First-principles data

a-InGaZnO (In:Ga:Zn = 3:1:2), In atom (with a share of the trapped electrons; neighbours O at 2.15, 2.21, 2.24, 2.28 and 2.40 Å; nearest metal In at 2.78 Å; 2.86 Å from the defect) at interstitial H (charge -1; as a hydroxyl; nearest metals Ga at 2.3 Å, Zn at 2.5 Å, In at 2.6 Å, In at 2.8 Å and Zn at 2.8 Å) by LAK ΔSCF on r²SCAN geometries (remark: not checked against measurements; a learned potential made the glass; it may ionize in a larger cell; metals trap two of the electrons, and in HSE06 such forms are almost never as stable as charge +1; without the cell's charged background, about 0.2 eV higher per unit of positive charge) -> In 3d BE shift vs. mean In BE of the defect-free film -0.58 eV
a-InGaZnO (In:Ga:Zn = 4:1:1), In atom (neighbours O at 2.08, 2.10, 2.14, 2.17 and 2.21 Å; nearest metal Zn at 3.16 Å; 2.41 Å from the defect) at an O vacancy (charge +2; the missing O was bonded to 2 In and 1 Ga; nearest metals Ga at 2.2 Å, In at 2.3 Å, In at 2.4 Å, Zn at 3.0 Å and In at 3.0 Å) by r²SCAN ΔSCF (remark: not checked against measurements; a learned potential made the glass; includes a lasting rearrangement of the glass; without the cell's charged background, about 0.2 eV higher per unit of positive charge) -> In 3d BE shift vs. mean In BE of the defect-free film 0.30 eV